Crystal, Space group, Theory, V/N [Å^3/atom]
orthorhombic TiMoAl6, Cmmm, GGA-PBEsol, 15.1